## iron nickel boride FeNiB (space group Fmmm, #69), -0.5% (100) biaxial strain
GGA-PBEsol results
largest Ni–ligand distance in the first coordination shell: 2.104 Å
out-of-plane strain normal to (100): 0.517 %